DFT results

| crystal | space group | theory | closest atom–atom distance [angstrom] |
|---|---|---|---|
| K2ZrF6 | C2/c | HSE | 2.044 |